{"compound": "W(110) slab, initially bare, with O surface coverage of 28.3 atoms per square nanometre", "system": "removal of one surface atom as WO(g), 0.85 nm² surface cell", "method": "RPBE//r2SCAN+rVV10", "remark": "not checked against measurements; a rebuilt layer, which a real surface needn't reach; an upper bound", "minimum removal energy over the sites sampled, any ligands coming from the surface [eV]": 8.52}
{"compound": "H-terminated Si(110) (one H per top Si atom) with 2.4 H per nm² replaced by Br", "system": "removal of one surface atom as SiBr(g), 1.25 nm² surface cell", "method": "r2SCAN+rVV10", "remark": "not checked against measurements; an upper bound", "minimum removal energy over the sites sampled, any ligands coming from the surface [eV]": 5.72}
{"compound": "wurtzite ZnO(0001) hydroxylated with 5.6 bridging OH per nm², after adsorption of 5.5 HCl per nm²", "system": "removal of one surface atom as ZnCl2(g), 1.08 nm² surface cell", "method": "rev-vdW-DF2//r2SCAN+rVV10", "remark": "not checked against measurements; a rebuilt layer, which a real surface needn't reach; an upper bound; the polar slab has an unscreened field", "minimum removal energy over the sites sampled, any ligands coming from the surface [eV]": 3.41}
{"compound": "initially bare α-Al2O3(0001), after adsorbing 2.9 HCl per nm²", "system": "removal of one surface atom as H2O(g), 1.37 nm² cell", "method": "HSE06//r2SCAN+rVV10", "remark": "not checked against measurements; an upper bound", "minimum removal energy over the sites sampled, any ligands coming from the surface [eV]": 2.51}
{"compound": "hydroxyl-terminated monoclinic-phase HfO2(001) carrying 7.6 bridging OH groups per nm², after 7.6 OH groups per nm² were each replaced by one Cl", "system": "removal of one surface atom as HfCl4(g), 1.05 nm² surface cell", "method": "HSE06//r2SCAN+rVV10", "remark": "not checked against measurements; an upper bound", "minimum removal energy over the sites sampled, any ligands coming from the surface [eV]": 1.16}
{"compound": "Si0.5Ge0.5(100)-(2×1), one H per dimer atom, with 4.9 H per nm² then replaced by I", "system": "removal of one surface atom as SiI4(g), 1.23 nm² surface cell", "method": "r2SCAN+rVV10", "remark": "not checked against measurements; an upper bound; one random arrangement of the alloy", "minimum removal energy over the sites sampled, any ligands coming from the surface [eV]": 5.09}
{"compound": "hydroxylated β-Ga2O3(010) (terminal OH: 5.8 nm⁻², bridging OH: 5.8 nm⁻²) after 11.6 OH → Br substitutions per nm²", "system": "removal of one surface atom as GaBr3(g), 1.37 nm² surface cell", "method": "r2SCAN+rVV10", "remark": "not checked against measurements; a rebuilt layer, which a real surface needn't reach; an upper bound", "minimum removal energy over the sites sampled, any ligands coming from the surface [eV]": 1.03}
{"compound": "initially clean monoclinic ZrO2(-111) with 3.0 HCl per nm² adsorbed", "system": "removal of one surface atom as ZrCl4(g), 1.33 nm² surface cell", "method": "r2SCAN+rVV10", "remark": "not checked against measurements; an upper bound", "minimum removal energy over the sites sampled, any ligands coming from the surface [eV]": 6.13}
{"compound": "initially bare Cu(111), after adsorbing 13.7 Cl per nm²", "system": "removal of one surface atom as CuCl(g), 0.66 nm² cell", "method": "RPBE//r2SCAN+rVV10", "remark": "not checked against measurements; a rebuilt layer, which a real surface needn't reach; an upper bound", "minimum removal energy over the sites sampled, any ligands coming from the surface [eV]": 2.12}
{"compound": "clean (100) surface of MgO following HF adsorption to a coverage of 2.8 molecules/nm²", "system": "removal of one surface atom as MgF2(g), 1.41 nm² surface cell", "method": "RPBE//r2SCAN+rVV10", "remark": "not checked against measurements; a rebuilt layer, which a real surface needn't reach; an upper bound", "minimum removal energy over the sites sampled, any ligands coming from the surface [eV]": 2.91}
{"compound": "Ir(100) slab, initially bare, with H surface coverage of 27.2 atoms per square nanometre", "system": "removal of one surface atom as Ir(g), 1.18 nm² surface cell", "method": "rev-vdW-DF2//r2SCAN+rVV10", "remark": "not checked against measurements; an upper bound", "minimum removal energy over the sites sampled, any ligands coming from the surface [eV]": 8.70}
{"compound": "Mo(100) slab, initially bare, with Cl surface coverage of 10.1 atoms per square nanometre", "system": "removal of one surface atom as Mo(g), 0.79 nm² surface cell", "method": "r2SCAN+rVV10", "remark": "not checked against measurements; an upper bound; r2SCAN+rVV10's magnetism here may be an artefact", "minimum removal energy over the sites sampled, any ligands coming from the surface [eV]": 6.61}
{"compound": "initially bare Al(110), after adsorbing 6.7 I per nm²", "system": "removal of one surface atom as AlI(g), 0.90 nm² cell", "method": "rev-vdW-DF2//r2SCAN+rVV10", "remark": "not checked against measurements; an upper bound", "minimum removal energy over the sites sampled, any ligands coming from the surface [eV]": 2.03}
{"compound": "cubic-phase TaN (100) surface, bare before adsorption, with 1.3 × 10¹⁴ Cl atoms/cm² adsorbed", "system": "removal of one surface atom as TaCl(g), 0.77 nm² surface cell", "method": "RPBE//r2SCAN+rVV10", "remark": "not checked against measurements; an upper bound; the starting surface has a lower form", "minimum removal energy over the sites sampled, any ligands coming from the surface [eV]": 7.34}
{"compound": "initially bare bixbyite-type In2O3(111) after O → 2 Cl exchange at 3.4 O sites per nm²", "system": "removal of one surface atom as InCl3(g), 1.78 nm² surface cell", "method": "rev-vdW-DF2//r2SCAN+rVV10", "remark": "not checked against measurements; a rebuilt layer, which a real surface needn't reach; an upper bound", "minimum removal energy over the sites sampled, any ligands coming from the surface [eV]": 4.03}
{"compound": "initially bare amorphous InGaZnO4, after adsorbing 12.0 HCl per nm²", "system": "removal of one surface atom as ZnCl2(g), 1.16 nm² cell", "method": "HSE06//r2SCAN+rVV10", "remark": "not checked against measurements; a rebuilt layer, which a real surface needn't reach; an upper bound; one patch of a glass that a learned potential made", "minimum removal energy over the sites sampled, any ligands coming from the surface [eV]": 1.22}